{"compound": "CrV2Te4", "space_group": "C2/m", "method": "r2SCAN meta-GGA", "heat of formation [eV per atom]": -0.54}
{"compound": "EuPb3", "space_group": "Pm-3m", "method": "r2SCAN meta-GGA", "heat of formation [eV per atom]": -0.49, "measured": "formation enthalpy -41.94 kcal/mol (AuCu3 type, 298 K, DTA)"}
{"compound": "Mg2FeO3", "space_group": "P-1", "method": "r2SCAN+U", "heat of formation [eV per atom]": -2.50}
{"compound": "TaVCo", "space_group": "Amm2", "method": "r2SCAN meta-GGA", "heat of formation [eV per atom]": -0.16}
{"compound": "Cs2Pu3S6", "space_group": "C2/m", "method": "r2SCAN+rVV10", "heat of formation [eV per atom]": -1.93}
{"compound": "ZrTi2Ni3PdAs4", "space_group": "Pm", "method": "r2SCAN meta-GGA", "heat of formation [eV per atom]": -0.77}
{"compound": "CaMg6ZnO8", "space_group": "P4/mmm", "method": "r2SCAN meta-GGA", "heat of formation [eV per atom]": -2.75}
{"compound": "Hf4Ti2Ga3C3", "space_group": "C2/c", "method": "r2SCAN meta-GGA", "heat of formation [eV per atom]": -0.84}
{"compound": "La4AuGa", "space_group": "P21/m", "method": "r2SCAN meta-GGA", "heat of formation [eV per atom]": -0.48}
{"compound": "Cs3ICl6", "space_group": "Pbam", "method": "r2SCAN+rVV10", "heat of formation [eV per atom]": -1.56}
{"compound": "Rb2SrNpO4", "space_group": "P2/m", "method": "r2SCAN+U", "heat of formation [eV per atom]": -2.70}
{"compound": "LaRh2Pd3", "space_group": "Cmmm", "method": "r2SCAN meta-GGA", "heat of formation [eV per atom]": -0.46}